Simulation summary

Crystal	Case	Method	Remark	⁹⁵Mo principal hyperfine coupling constant of smallest magnitude [MHz]	Intermediate-magnitude principal value of the ⁹⁵Mo hyperfine tensor [MHz]	Largest-magnitude principal value of the ⁹⁵Mo hyperfine tensor [MHz]	Core contribution to the Fermi contact term of ⁹⁵Mo [MHz]
bixbyite indium oxide	Mo_In-Mg_In pair, charge +1, spin 1/2, on the In site with 6 O at a mean 2.18 Å and the In site with 6 O at a mean 2.19 Å, about C1 symmetry, nucleus: Mo with 6 O at 1.81 to 2.20 Å, part of the defect and with the most spin	hybrid DFT (HSE06)	transition-metal guests' couplings missed their lab check; the orbital term is left out, and may be large	42.1	67.7	160	19.1